r²SCAN+rVV10 gives the etch step (*O)SiF3 + Cl2(g) → *OCl + SiClF3(g) (Cl2 breaking the last Si-O back bond; once the site has reacted with 2 HF) on amorphous SiO2 slab terminated with OH at an areal density of 4.1 nm⁻² (at the Si that starts bonded to F at 1.56, F at 1.57, F at 1.57 and O at 1.60 Å, whose 1.60 Å bond breaks, 1.45 nm² cell) (remark: not checked against measurements; one patch of a glass that a learned potential made; one site of one small amorphous model; the surface is metastable, as it has a lower form) an adsorption energy before reaction (negative if bound) of -0.30 eV, a reaction energy (from the separated reactants to the separated products) of 1.51 eV, a reaction energy (from the separated reactants to the separated products, at the best site found) of 1.44 eV, a reaction energy (from the separated reactants to the adsorbed products, before desorption) of 1.26 eV and a desorption energy of the gaseous product of 0.26 eV.